DFT results

r2SCAN+U gives SrMgFe(PO4)2 [P-1] a distance between the nearest phosphorus and oxygen atoms of 1.51 Å, a distance between the nearest iron and oxygen atoms of 1.99 Å, a distance between the nearest magnesium and oxygen atoms of 2.02 Å and a distance between the nearest strontium and oxygen atoms of 2.49 Å.

r2SCAN+rVV10 gives HgGaPaBr6 [P-31c] a distance between the nearest protactinium and bromine atoms of 2.72 Å, a distance between the nearest gallium and bromine atoms of 3.03 Å and a distance between the nearest mercury and bromine atoms of 3.40 Å.

DFT-r2SCAN gives Ca3Ni2Zn4 [C2/m] a distance between the nearest nickel and zinc atoms of 2.38 Å, a distance between the nearest calcium and nickel atoms of 2.91 Å and a distance between the nearest calcium and zinc atoms of 3.08 Å.

DFT-r2SCAN predicts that Sc8Ru2Ag [Imm2] has a distance between the nearest scandium and ruthenium atoms of 2.53 Å and a distance between the nearest scandium and silver atoms of 2.70 Å.